Calculated properties

GeSi2 (No. 12), Va_{Si}^{×} (site 2 of 4), supercell size: 36 atoms, chemical potential limit: Si-rich by DFT (PBE) -> formation energy E_f 2.5 eV
CuAsN2 (No. 122), Si_{As}, substitution level 1/8 by DFT-LDA -> a-axis length 4.503 Å, c 8.415 Å, average distance from the dopant site to its 4 nearest neighbors 1.744 Å, relative change in volume per atom -1.409 %
SnGe7Se8 (No. 8), Bi_{Se} (site 6 of 6), substitution level 1/16 by rVV10 -> ΔE_sub 1.8 eV
GaAl2AsSb2 (Imm2), (010) surface, 6.4 Å film by rSCAN (remark: doubtful: it includes the strain energy of another functional's geometry) -> γ_surf 0.7 J/m2
W3MoTe8 (No. 25), Va_{W}^{×} (site 1 of 3), 24-atom cell, μi = μi(pure element) by DFT (PBE) (remark: doubtful: it includes the strain energy of another functional's geometry) -> formation energy E_f 2.1 eV
Hf2SSe2Te (No. 6), 2D sheet, N = 4 layers by rev-vdW-DF2 (remark: doubtful) -> average DOS within approximately ±0.2 eV of the Fermi level 0.093 states/eV per atom
Sb3Se8 (No. 148) by PET-OMAD-S (machine-learned potential) -> enthalpy of formation -0.1 eV/atom
WSiC2 (No. 156) by r2SCAN+rVV10 -> average DOS within approximately ±0.4 eV of the Fermi level 0.325 states/eV per atom
MgSc2S4 (magnesium scandium sulfide) (No. 141), Ti_{Sc}, substitution level 1/8 by r2SCAN meta-GGA -> total magnetization of the cell 0.996 μB, highest spin magnetic moment among all atomic sites 0.824 μB
MgAl2 (No. 227), Va_{Al}^{×}, supercell size: 48 atoms, chemical potential limit: Mg-rich by MACE-MPA-0 (machine-learned potential) -> formation energy E_f 0.4 eV
InAlGa2As3Sb (No. 8) by r2SCAN meta-GGA -> enthalpy of formation -0.4 eV/atom
AuCu2Sn (No. 63), (001) slab, 8.8 Å thin film by DFT (PBE) -> average DOS within approximately ±0.2 eV of the Fermi level 0.313 states/eV per atom
InAlN2 (I-42d), (110) surface, 10.1 Å film by DFT (PBEsol) -> calculated band gap 0.9 eV; vs lab value: Al0.5In0.5N (alloy, wurtzite, P63mc): optical gap 2.56 eV (film, sputtered on sapphire, degenerate n-type 10^20-10^21 cm-3, Burstein-Moss shifted)
SnGeTeSe, 2D sheet by r2SCAN meta-GGA (remark: doubtful) -> ionisation energy 4.0 eV
3R-zinc thioindate, 2D sheet, N = 2 layers by PBE+D3(BJ) (remark: doubtful) -> WF 6.9 eV
Bi4SSe5 (No. 12) by r2SCAN+D4 -> harmonic mean of the directional hole effective masses 0.149 m₀